Crystal	Symmetry	Case	Functional	Remark	Substitutional energy [eV]
WMoS<sub>3</sub>Se	-	point defect Br<sub>Se</sub> in a sheet, 1 in every 6 substituted	TM	doubtful: it includes the strain energy of another functional's geometry	1.38
Bi4Ta2O11	P-1	Hf substituting for Ta (site 1 of 2), 1 in 4	SCAN	doubtful: it includes the strain energy of another functional's geometry	0.00
tetragonal RuAl<sub>3</sub>	P4<sub>2</sub>/mnm	point defect In<sub>Al</sub> (9-fold site), 1 in every 24 substituted	MS2	doubtful: it includes the strain energy of another functional's geometry	0.65
monoclinic TiRu<sub>2</sub>Ni<sub>2</sub>Al<sub>3</sub>	Cm	point defect Sc<sub>Ti</sub>, 1 in every 4 substituted	DFT (PBEsol)	doubtful: it relaxed to a cell whose proportions differ from the given one's by over 8%	0.19
Nb3In	Pm-3n	Fe substituting for Nb, 1 in 24	r2SCAN+rVV10	-	0.54
tetragonal SrHfO3	I4/mcm	Bi substituting for Hf, 1 in 8	BEEF-vdW	doubtful: it includes the strain energy of another functional's geometry	8.79
orthorhombic Rb<sub>2</sub>Pt<sub>3</sub>Se<sub>4</sub>	Fmmm	point defect Ba<sub>Rb</sub>, 1 in every 8 substituted	DFT (r2SCAN)	-	-0.33
B2 PdCu	-	point defect Ti<sub>Pd</sub>, 1 in every 16 substituted	r2SCAN+D3(BJ)	-	-1.11
Sc4AgZn	P4/mmm	Cd substituting for Zn, 1 in 4	MACE-MPA-0 (machine-learned potential)	-	0.27
trigonal Hf<sub>4</sub>In<sub>2</sub>BN	P-3m1	point defect Si<sub>In</sub>, 1 in every 8 substituted	DFT (PBEsol)	-	0.06
tetragonal Rb<sub>2</sub>PdAgF<sub>6</sub>	I4/mmm	point defect Ca<sub>Rb</sub>, 1 in every 6 substituted	vdW-DF	doubtful: it includes the strain energy of another functional's geometry	-1.92
orthorhombic W<sub>13</sub>Cr<sub>3</sub>	Amm2	point defect Hf<sub>W</sub> (site 2 of 7), 1 in every 26 substituted	DFT (PBEsol)	-	-0.04
orthorhombic Ca<sub>2</sub>Zn<sub>4</sub>GeSi<sub>3</sub>	C222	point defect In<sub>Si</sub> (5-fold site), 1 in every 9 substituted	PET-OMat-S (machine-learned potential)	-	0.55
trigonal ScIn<sub>2</sub>N<sub>3</sub>	P-3m1	point defect Hf<sub>Sc</sub>, 1 in every 4 substituted	DFT-LDA	doubtful: it includes the strain energy of another functional's geometry	0.99
SrRhPF	P4/nmm	Ir substituting for Rh, 1 in 8	vdW-DF3-opt1	doubtful: it includes the strain energy of another functional's geometry	0.33
tetragonal Nb<sub>2</sub>Pt<sub>9</sub>Al	P4/mmm	point defect Zn<sub>Pt</sub> (site 3 of 4), 1 in every 18 substituted	r2SCAN+D3(BJ)	-	1.08
tetragonal TiCu<sub>2</sub>Sb	P4/mmm	point defect Ge<sub>Sb</sub>, 1 in every 8 substituted	DFT (r2SCAN)	-	-0.31
Mg3Y3RhCuZn	P3	La substituting for Y, 1 in 9	r2SCAN+SOC	doubtful: it includes the strain energy of another functional's geometry	0.17
tetragonal Mg<sub>2</sub>YPd<sub>5</sub>	I4/mmm	point defect Sn<sub>Mg</sub>, 1 in every 8 substituted	DFT (PBEsol)	-	-0.20
Na2AgTlF6	R3	Sn substituting for Tl, 1 in 4	DFT (r2SCAN)	-	-2.53
cubic HfCo<sub>2</sub>	Fd-3m	point defect Mo<sub>Co</sub>, 1 in every 16 substituted	DFT (PBEsol)	-	0.64
cubic NpTe	Fm-3m	point defect I<sub>Te</sub>, 1 in every 16 substituted	PET-OMat-S (machine-learned potential)	-	1.03
tetragonal Ge<sub>3</sub>N<sub>4</sub>	I4<sub>1</sub>/amd	point defect Mn<sub>Ge</sub> (6-fold site), 1 in every 12 substituted	optPBE-vdW	doubtful: it includes the strain energy of another functional's geometry	-0.91
orthorhombic La<sub>4</sub>Ga<sub>3</sub>Sn	Pmm2	point defect Ge<sub>Ga</sub> (site 1 of 3), 1 in every 12 substituted	DFT (r2SCAN)	-	-0.61
CaTlI<sub>3</sub>	-	point defect Hg<sub>Tl</sub> in a sheet, 1 in every 6 substituted	DFT-LDA	doubtful: it includes the strain energy of another functional's geometry	1.83
CrB-type TaB	-	point defect Zr<sub>Ta</sub>, 1 in every 14 substituted	r2SCAN+D3(BJ)	-	0.28
ZrNbTe4	P-3m1	Ta substituting for Nb, 1 in 4	BEEF-vdW	doubtful: it includes the strain energy of another functional's geometry	0.31
RuO2	P42/mnm	Pd substituting for Ru, 1 in 8	vdW-DF2	doubtful: it includes the strain energy of another functional's geometry	2.01
hexagonal Th<sub>5</sub>Pb<sub>4</sub>	P6<sub>3</sub>/mcm	point defect As<sub>Pb</sub> (9-fold site), 1 in every 16 substituted	DFT (PBEsol)	-	-1.18
Zr3InC	Cmcm	Ga substituting for In, 1 in 6	WC	doubtful: it includes the strain energy of another functional's geometry	-0.43
γ-CuTi-type TiAg	-	point defect W<sub>Ti</sub>, 1 in every 16 substituted	DFT (r2SCAN)	-	1.28
A15 V<sub>3</sub>Ni	-	point defect Pb<sub>V</sub>, 1 in every 24 substituted	PET-MAD-S 1.6 (machine-learned potential)	-	1.77